Zr6CN4O (#5) was studied in DFT-PBEsol, where its formation energy from the elements equals -1.92 eV per atom.